At the DFT-PBE level, YGaO₃ (yttrium gallium oxide) in No. 140 (at 9 GPa) shows an a-axis lattice constant of 5.312 Å, a lattice constant c of 7.625 Å, a D_calc of 6.379 g cm⁻³, an average distance from each atom to its closest neighbor of 2.010 Å and an average Y-site bond length (4 nearest neighbors) of 2.323 Å.
According to rev-vdW-DF2, ordered Hf₀.₇₅Zr₀.₂₅N in No. 12 (remark: doubtful: it includes the strain energy of another functional's geometry) has an E_form of -2.1 eV per atom.
At the DFT (LDA) level, Co₂PdNi₂ intermetallic in No. 166 (+2% biaxial strain in the (0001) plane) shows an electronic density of states near the Fermi level (within about 0.2 eV) of 1.303 states/eV per atom, a spin polarization around the Fermi energy of -74.42 % and a largest local spin magnetic moment μ_spin of 1.824 μB.
At the MACE-MPA-0 (machine-learned potential) level, In3GaS4 in I-42m (remark: without LO-TO splitting) shows an ω_max(Γ) of 337 cm^-1.